First-principles data

Formula  Space group  Theory  Remark  B/G ratio  Longitudinal sound velocity [km s⁻¹]  v_t [km s⁻¹]  Average sound velocity [km s⁻¹]  Debye temperature θ_D [K]  Theoretical minimum κ_L [W/(m K)]
monoclinic Y2Co2Al  C2/c, monoclinic  r2SCAN  metallic, and in good metals electrons carry most of the heat  2.50  4.72  2.41  2.70  303  0.75
alpha-Rb2Al2O(BO3)2  -  r2SCAN  -  2.29  4.46  2.34  2.62  317  0.84